Calculated properties

monoclinic Ti$_{2}$Co$_{3}$IrPt$_{2}$ (space group C2/m, #12) by r2SCAN meta-GGA (remark: doubtful) -> volume 13.5 Å³/atom
Ti3Rh4Au (space group R-3m) by PET-OMAD-S (machine-learned potential) -> volume 14.6 Å³/atom
orthorhombic tungsten digermanide (space group Pnma, #62) by DFT (PBEsol) -> volume 15.6 Å³/atom
tetragonal Nb$_{5}$In (space group P4/mmm, #123) by PET-OMAD-S (machine-learned potential) -> volume 18.2 Å³/atom
tetragonal U$_{2}$Co$_{2}$Sn (space group P4/mbm, #127) by SevenNet-0 (machine-learned potential) -> volume 18.3 Å³/atom
tetragonal Mn$_{2}$NiAl$_{3}$ (space group P4/mmm, #123) by SevenNet-0 (machine-learned potential) -> volume 12.9 Å³/atom
Pt4Cu3Al (space group C2/m) by PET-OMat-S (machine-learned potential) -> volume 13.9 Å³/atom
orthorhombic ZnCu$_{2}$Ag$_{12}$ (space group Immm, #71) by DFT (PBEsol) -> volume 15.8 Å³/atom